Calculated properties

Crystal	Space group	Method	Remark	Enthalpy of mixing ΔH_mix from the Fmm2 end members FePdNi2B2 and FePtNi2B2 [meV/atom]
Fe2PdPtNi4B4	Amm2, no. 38	optB88-vdW	doubtful: it includes the strain energy of another functional's geometry	-0.425